{"compound": "polar orthorhombic (Pca21) HfO2", "system": "(001) film at -2% biaxial strain", "method": "r²SCAN+rVV10", "volume per cation [Å^3]": 32.21, "average anion off-centring along the polar direction, relative to the fluorite sites [Å]": 0.301, "average in-plane normal stress, (σ1 + σ2)/2, tension positive [GPa]": -10.7}
{"compound": "SiCl2I adsorbed on Si-terminated ZrSi2(021) (axes c < a < b)", "method": "optB88-vdW//rev-vdW-DF2", "remark": "the same calculation in rev-vdW-DF2 missed its lab check", "formation energy (gas-phase reference states: HCl, SiH4, HI, H2) [eV]": -3.59}
{"compound": "Si2N2O", "space_group": "Cmc21", "system": "vacancy of N next to a vacancy of Si, charge +1, spin 1, about C1 symmetry, nucleus: N with 1 N at 1.40 Å and 2 Si at 1.82 to 1.95 Å, 5.05 Å from the atom with the most spin", "method": "r²SCAN on HSE06 geometries", "remark": "the sign means little, as η is near 1", "quadrupolar coupling constant CQ for nitrogen-14 [MHz]": 4.18}
{"compound": "hydroxylated wz-ZnO(0001) (5.6 μ-OH nm⁻²)", "system": "surface O atom (bonded to H and 2 Zn; accepting an H bond from O; 0.2 Å above the adsorbate-free surface's top heavy atom) beside the adsorbed product of the step O-H* + GaEt3 → O-GaEt2* + C2H6, surface coverage 0.92 nm⁻²", "method": "r²SCAN ΔSCF on r²SCAN+rVV10 geometries", "remark": "its lab check passed, but had no case like this; the slab has an unscreened polarization field; the product may have lower forms", "final-state contribution to the O 1s core-level shift relative to the substrate peak [eV]": 1.01}
{"compound": "bare TiO2 anatase (101)", "system": "etch step Cl2(g) → Cl (on 1 O) + Cl (on 1 Ti) (Cl2 breaking its Cl-Cl bond), simulation cell with a 1.16 nm² cross-section parallel to the surface", "method": "rev-vdW-DF2//r²SCAN+rVV10", "remark": "not checked against measurements", "intrinsic barrier from the adsorbed state [eV]": 0.79, "transition-state energy vs. reactants at infinite separation [eV]": 0.43, "reverse activation barrier, Ea,rev [eV]": 0.40, "overall barrier height, max(Ej − Ei) for state j after state i [eV]": 0.79}
{"compound": "bare TiN(100)", "system": "reaction triazole → C2H3N3* (with its ring open; triazole = 1,2,4-triazole), 1.16 nm² cell", "method": "optB88-vdW//r²SCAN+rVV10", "remark": "not checked against measurements", "reaction energy from the separated reactants to the adsorbed products [eV]": -1.96}
{"compound": "gaseous Sb(NMe2)2", "system": "name: bis(dimethylamido)antimony", "method": "binary-encounter-Bethe (BEB) theory on Hartree-Fock orbitals with an ωB97M-V threshold", "remark": "not checked against measurements", "k_ion (Maxwellian electrons, kBT = 2 eV) [m³/s]": 1.3e-15, "k_ion (Maxwellian electrons, kBT = 3 eV) [m³/s]": 6.8e-15, "k_ion (Maxwellian electrons, kBT = 5 eV) [m³/s]": 3.4e-14, "k_ion (Maxwellian electrons, kBT = 10 eV) [m³/s]": 1.5e-13}
{"compound": "amorphous InGaZnO4 quenched at 3 K/ps", "system": "O atom (neighbours Zn at 1.90 Å (which has 5 O), Zn at 2.00 Å (4 O), In at 2.13 Å (5 O); 2.42 Å from the defect) at an O vacancy holding one H (charge -1; as H on metal; the missing O was bonded to 2 Ga and 1 Zn; nearest metals Zn at 1.4 Å, Ga at 1.4 Å, Ga at 2.0 Å, Zn at 3.4 Å and Zn at 3.7 Å)", "method": "r²SCAN", "remark": "such values missed their lab check; a learned potential made the glass; it may ionize in a larger cell; metals trap two of the electrons, and in HSE06 such forms are almost never as stable as charge +1", "¹⁷O quadrupolar coupling constant C_Q [MHz]": -2.47, "η (EFG)": 0.14}
{"compound": "aqueous cleavage of the Si-O bond of Si(CH=CH2)(OH)2-OSiH3 (a cluster model of a low-k film or a silane's monolayer) by acid hydrolysis with H3O⁺", "system": "microsolvated by 3 extra waters, 1 mol/L etchant, associative route", "method": "PBE0-D3(BJ)/SMD//B3LYP-D4", "remark": "this method missed its lab check; a structure keeps a stray imaginary mode; probably too high, as the hydronium must stay beside the bond", "ΔG(TS2, Si–O cleavage + H transfer) vs. separated reactants at 25 °C [kJ/mol]": 87.2}
{"compound": "Co at the Σ13 (31-40) symmetric tilt grain boundary about [0001] in hcp Ru", "system": "one solute per 0.83 nm² of boundary area", "method": "RPBE", "remark": "only its sign in r2SCAN was checked against measurements; the host has moments that may be an artifact", "change in ideal work of separation per segregant atom, Rice-Wang thermodynamic model, segregant at its most favourable site on either fracture surface (negative if embrittling) [eV]": -0.10}
{"compound": "AlCl3 on the pristine bixbyite Y2O3 (111) surface", "system": "associative (non-dissociative) adsorption at 0.52 nm⁻²", "method": "rev-vdW-DF2//r²SCAN+rVV10", "remark": "not checked against measurements; at best metastable, as a reacted form is lower in r2SCAN+rVV10", "adsorption energy relative to ½ Al2Cl6 [eV]": -3.07}
{"compound": "the gas-phase dissociative electron attachment e⁻ + GaCl2(NH3) → GaCl(NH3)⁻ (as loosely held pieces) + Cl", "method": "PBE0-D3(BJ)//ωB97X-D3(BJ)", "remark": "not checked against measurements", "reaction threshold energy from thermochemistry at 0 K [eV]": 2.54}
{"compound": "reaction Cu(P(CH3)3)(acac)(g) + 3 AlH3(N(CH3)3)(g) → CuAl2(s) + AlH2(acac)(g) + 3 N(CH3)3(g) + P(CH3)3(g) + 7/2 H2(g)", "system": "acac: acetylacetonate", "method": "optB88-vdW//rev-vdW-DF2", "remark": "this method missed its lab check, putting depositions too far uphill", "electronic reaction energy ΔEr [eV]": -1.42, "thermodynamic driving force as ΔG of reaction at 200 °C, each gas at 1 bar [eV]": -4.25, "thermodynamic driving force as ΔG of reaction at 300 °C, each gas at 1 bar [eV]": -4.79, "thermodynamic driving force as ΔG of reaction at 400 °C, each gas at 1 bar [eV]": -5.33}
{"compound": "perovskite (SrTiO3)_4 containing 1 Ti-site Y and 1 O-site F", "system": "minimum-energy configuration among those sampled, fully optimized, P1 symmetry, a ≤ b ≤ c in pseudocubic notation, monodomain, clamped-cell response at 0 K", "method": "GGA-PBEsol", "remark": "the same calculation in r2SCAN+rVV10 missed its lab check; the field probably drives it into or near another form; the cell is polar, so this may be a frozen ferroelectric's response; omits the quantum motion that keeps real SrTiO3 non-polar", "secant permittivity along a between ±1 MV/cm": 106, "induced dipole moment per unit volume along a at 1 MV/cm (stiffer bias polarity) [μC cm⁻²]": 5.20, "Wst (1 MV/cm, E ∥ a, stiffer sense) [J/cm³]": 2.36, "induced dipole moment per unit volume along a at 1 MV/cm (softer bias polarity) [μC cm⁻²]": 13.47, "energy storage density at 1 MV/cm along the a axis, in the softer sense [J/cm³]": 6.91}
{"compound": "gas-phase ion-pair dissociation e⁻ + GeCl2(NH3) → GeCl(NH3)⁺ + Cl⁻ + e⁻", "method": "PBE0-D3(BJ)//ωB97X-D3(BJ)", "remark": "not checked against measurements", "reaction threshold energy from thermochemistry at 0 K [eV]": 6.92}
{"compound": "beta-Si3N4 (0001) surface bearing 6.0 NH2 and 6.0 NH per nm²", "system": "etch step (*N)2(*NH)Si(NH2) + HF(g) → (*N)2(*NH)SiF + NH3(g) (HF replacing NH2), simulation cell with a 1.50 nm² cross-section parallel to the surface", "method": "transition-state theory on ωB97M-V//r²SCAN+rVV10 with a CCSD(T) cluster correction", "remark": "r2SCAN+rVV10 missed its lab check on barriers", "log10 of the reaction rate per free site (s⁻¹) from the gas at 1 Torr and 250 °C": -1.8, "log10 of the reaction rate per free site (s⁻¹) from the gas at 1 Torr and 600 °C": -0.1, "log10 of the surface reaction rate constant in s⁻¹ at 25 °C, from the adsorbed state": -4.9, "log10 of the surface reaction rate constant in s⁻¹ at 250 °C, from the adsorbed state": 2.5, "log10 of the surface reaction rate constant in s⁻¹ at 600 °C, from the adsorbed state": 6.5}
{"compound": "wurtzite-type AlN with zinc substituted on 25% and tantalum on 12.5% of the cation sites", "system": "unstressed, one Al30Zn12Ta6N48 SQS, +P to −P along the lowest unconstrained path located, 48 f.u. switched", "method": "r²SCAN", "remark": "not checked against measurements", "energy barrier for polarization reversal [meV per formula unit]": 67.5}
{"compound": "amorphous Al2O3", "system": "reaction Al-O + HBr → Al-Br + H-O of one molecule with one Al-O bond, at one 1.74 Å bond picked as typical, with the attacked Al bonded to 4 O, and the leaving O to 3 Al at angles of 114° and 116° to the bond", "method": "transition-state theory on r²SCAN+rVV10", "remark": "not checked against measurements; a learned potential made the glass; other bonds change too; may be several orders of magnitude too high; the search is unsure in glasses with a metal; the highest of 2 saddles; includes the molecule's move from another atom, where it may react more easily; the attacked bond doesn't fully break; a higher saddle may lie on the way; the search may have missed a lower form; no tunnelling or back reaction", "log10 of the first-order rate constant in s⁻¹ at 25 °C for a molecule adjacent to the bond": -5.0}
{"compound": "non-crystalline In-Zn oxide of metal composition In:Zn = 1:5", "system": "In atom (bonded to 5 O; to 6 O without the defect; 2.63 Å from the defect) at an O vacancy (charge 0; the missing O was bonded to 3 In and 2 Zn; nearest metals In at 1.5 Å, Zn at 2.2 Å, Zn at 2.3 Å, In at 2.6 Å and In at 2.6 Å)", "method": "HSE06 on r²SCAN geometries", "remark": "such values missed their lab check, which had only other elements; a learned potential made the glass; the sign means little, as η is near 1", "C_Q (e²qQ/h) of ¹¹⁵In [MHz]": -141}
{"compound": "gas-phase dissociation MoO2(OMe)⁺ → MoO2 + OCH3⁺ (rearranged)", "method": "ωB97M-V//ωB97X-D3(BJ)", "remark": "not checked against measurements", "0 K dissociation energy [eV]": 2.85}
{"compound": "Al(CH3)3 + TaF5 → Al(CH3)3F + TaF4 reaction with all species adsorbed on Al-terminated Al3Ta(110)", "method": "harmonic transition-state theory on optB88-vdW//rev-vdW-DF2", "remark": "the same calculation in rev-vdW-DF2 missed its lab check on barriers; further bonds break past the saddle", "base-10 logarithm of the per-site forward rate constant in s⁻¹ at 200 °C and unit coverages": -4.3, "base-10 logarithm of the per-site forward rate constant in s⁻¹ at 300 °C and unit coverages": -1.1, "base-10 logarithm of the per-site forward rate constant in s⁻¹ at 400 °C and unit coverages": 1.2, "lg(k_rev/s⁻¹) at 300 °C, site-normalised, unit coverages": -5.7}
{"compound": "bare Rh(111) slab", "system": "C atom (bonded to O and 2 C, and to Rh of the surface; C-O 1.37 Å, C-C 1.47 to 1.52 Å, C-surface Rh 2.12 Å) of intact adsorbed hexafluoroacetylacetone (enol), surface coverage 1.01 nm⁻²", "method": "RPBE ΔSCF on r²SCAN+rVV10 geometries", "remark": "not checked against measurements", "core-level C 1s binding-energy shift (relative to C bonded to O and 2 C in gaseous Hhfac, 1.23, 1.43 and 1.54 Å from its heavy neighbours, after adding the adsorbate-free surface's work function) [eV]": -3.78}
{"compound": "hexagonal VSi2 (vanadium disilicide)", "space_group": "P6222", "system": "Cl(Si) center", "method": "r²SCAN", "Ω_rel (supercell size: 243 sites) [Å^3]": 3.6, "minimum interatomic distance between the defect atom and V [Å]": 2.44, "displacement of the Cl defect atom from its site center [Å]": 0.09, "Q_Bader(Cl), defect atom [e]": -0.82}
{"compound": "activated complex for hydrogen diffusion into the silicon-terminated (111) face of NiSi2", "system": "2.0 hydrogen atoms nm⁻², on the path linking the energetically preferred shallow (≤ 2.58 Å) and deeper (2.58–5.16 Å) subsurface positions", "method": "rev-vdW-DF2", "max. host atom displacement [Å]": 0.12, "host deformation energy [eV]": 0.09}
{"compound": "the gas-phase ion-pair formation e⁻ + IrCp(CO) → IrCp⁻ + CO⁺ + e⁻", "method": "B2GP-PLYP-D3(BJ)//ωB97X-D3(BJ)", "remark": "not checked against measurements; a ground state's spin is unsure", "reaction threshold energy from thermochemistry at 0 K [eV]": 15.98}
{"compound": "an isolated pair of neutral Ba and Ta atoms", "system": "lowest electronic state found, relative to the separate atoms", "method": "scalar-relativistic PBE0", "remark": "not checked against measurements", "interaction energy at a separation of 0.4 Å [eV]": 8595.4, "interaction energy at a separation of 0.45 Å [eV]": 5937.4, "interaction energy at a separation of 0.5 Å [eV]": 4245.9, "interaction energy at a separation of 0.6 Å [eV]": 2326.2, "interaction energy at a separation of 0.7 Å [eV]": 1332.5, "interaction energy at a separation of 0.8 Å [eV]": 791.6}
{"compound": "dimerized Si(100) (2×1) fully covered by NH2/H pairs, one per dimer, with the NH2 groups in line along one side of the row", "system": "surface N atom (bonded to H and Si, and to Si of the adsorbate; donating an H bond to N; level with the adsorbate-free surface's top heavy atom) beside the adsorbed product of the step N-H* + SiMe3(NMe2) → N-SiMe3* + HNMe2, surface coverage 0.85 nm⁻²", "method": "r²SCAN ΔSCF on r²SCAN+rVV10 geometries", "remark": "its lab check passed, but had no case like this; the product may have lower forms", "EB(N 1s) (adsorbate-free surface E_vac = 0, calibrated to one experimental line) [eV]": 401.48}
{"compound": "HfN", "space_group": "Fm-3m", "system": "Mo migration by the vacancy mechanism, on Hf's site, paired with a vacancy of Hf", "method": "PBEsol on r²SCAN geometries", "remark": "the same calculation in r2SCAN missed its lab check", "extrinsic diffusion activation energy (fixed vacancy concentration) [eV]": 4.40}
{"compound": "H at the Σ9 symmetric tilt grain boundary with [1-10] tilt axis and (221) habit plane in fcc Cu", "system": "one solute per 0.77 nm² of boundary area", "method": "r²SCAN", "remark": "this method missed its lab check", "segregation energy from interstitial solution in bulk copper to the energetically most favourable site (negative if bound) [eV]": -0.20}
{"compound": "gaseous IrOCl", "system": "name: chlorooxoiridium", "method": "CCSD(T)//ωB97X-D3(BJ)", "remark": "not checked against measurements; spin-contaminated; a ground state's spin is unsure", "adiabatic EA [eV]": 2.59}
{"compound": "gaseous MoCl3I⁺", "system": "doublet, cation of: trichloroiodomolybdenum", "method": "ωB97X-D3(BJ)", "distance from the molybdenum centre to a ligand chlorine atom [Å]": 2.158, "distance between the molybdenum and iodine atoms [Å]": 2.467, "smallest chlorine–molybdenum–chlorine angle [deg]": 107, "∠(Cl–Mo–Cl)_max [deg]": 115, "minimum bond angle θ(Cl–Mo–I) [deg]": 107, "largest Cl–Mo–I bond angle [deg]": 108}
{"compound": "gas-phase dissociative electron attachment e⁻ + 1,4-C6H4(NH2)2 → C6H6N (SMILES Nc1cc[c]cc1) + NH2⁻", "system": "parent molecule: 1,4-diaminobenzene", "method": "CCSD(T)//ωB97X-D3(BJ)", "remark": "not checked against measurements", "reaction threshold energy from thermochemistry at 0 K [eV]": 3.64}